At the r2SCAN+rVV10 level, the reaction SiH2Cl2(g) → SiH2Cl* + Cl* (dissociative adsorption) at the two atoms of one dimer (bare Si and bare Si) on Si<sub>0.5</sub>Ge<sub>0.5</sub>(001)-(2×1):H, with the reaction site excluded from the H coverage (surface cell area 2.46 nm²) (remark: this method missed its lab check on barriers; one random arrangement of the alloy) shows an activation barrier relative to the adsorbed state of 0.11 eV, an apparent activation energy (TS relative to the separated reactants) of -0.28 eV, a reverse barrier of 2.08 eV and a maximum uphill energy along the reaction pathway, from any state to any later one of 0.11 eV.
According to r2SCAN+rVV10, the reaction SiHCl* → SiH* + Cl* (decomposition of an adsorbed fragment; the group's Cl moves to a surface Si atom that is two bonds from its site) bridging the two atoms of one dimer (Si and Si) on otherwise clean Si(001)-2×1 (2.36 nm² cell) (remark: this method missed its lab check on barriers) has a forward activation energy of 0.75 eV and a reverse barrier of 0.71 eV.
At the HSE06-D3(BJ)//r2SCAN+rVV10 level, the etch step *AlCl + HCl(g) → *AlCl-Cl + H (on 1 Cl) (HCl splitting its H-Cl bond) on surface-chlorinated α-Al<sub>2</sub>O<sub>3</sub>(0001) with terminal Cl and bridging OH coverages of 5.1 and 5.1 nm⁻², respectively (1.37 nm² supercell) (remark: not checked against measurements) shows an activation barrier relative to the adsorbed reactants of 0.59 eV, an E(TS) − E(separated reactants) of 0.41 eV and a largest energy rise from any state to a later one on the reaction profile (overall barrier) of 0.59 eV.
At the rev-vdW-DF2//r2SCAN+rVV10 level, the etch step (*O)3SiF + HF(g) → (*O)2SiF2 + *OH (HF breaking the Si-O back bond, with a neighbouring group of the surface as the proton's relay) on OH-covered SiO<sub>2</sub> (101) surface (α-cristobalite model) with 4.9 (Si-O)3Si-OH groups per nm² (surface unit cell of 1.63 nm²) (remark: r2SCAN+rVV10 missed its lab check on barriers) shows an activation barrier relative to the adsorbed state of 1.82 eV, an energy of the transition state relative to the isolated reactants of 1.21 eV and a reverse barrier of 0.85 eV.